NASICON-type MnTi4(PO4)6
functional: r²SCAN+U
volume: 12.8 Å³ per atom

wurtzite-stannite Cu2CdSiS4(010) surface
functional: r²SCAN+rVV10
γ_surf: 0.39 J/m2

Ca1 Hg2(11-22) surface (P6/mmm, No. 191)
functional: r²SCAN
E_vac − EF: 3.29 eV

Ga3O3(AsO4) (R3m), (11-20) surface
functional: r²SCAN
γ_surf: 1.71 J/m2

Cu2CdSiSe4 (Pmn21), gap: own, wavelength: 589, thickness: 500
functional: r²SCAN
calculated absorption onset relative to the band gap: 0.15 eV
calculated Kane energy parameter of the lowest vertical band-to-band transition: 1.30 eV
optical constant n at 589 nm: 2.95
birefringence (λ = 589 nm): 0.129

Co7 N2 Zn1 (Fm-3m, No. 225)
functional: r²SCAN
ρ: 8.22 g/cm3
E_hull (compound itself excluded from the hull): 39 meV/atom
crystal binding energy relative to isolated atoms: 4.40 eV atom⁻¹
total density of states (TDOS) at EF: 0.54 per eV per atom

Mn1 Se7 Y4 (Cm, No. 8)
functional: r²SCAN
ρ: 5.31 g/cm3
E_hull (compound itself excluded from the hull): 40 meV/atom
crystal binding energy relative to isolated atoms: 5.07 eV atom⁻¹

As6 Rh7 Sc4 (Im-3m, No. 229)
functional: r²SCAN
electrical resistivity due to phonon scattering at 300 K in the direction of highest conductivity (r²SCAN plus any spin-orbit coupling correction): 62.72 μΩ·cm